Gd2OsIr3 (R-3m); r2SCAN meta-GGA; net magnetization: 2.21 μB/atom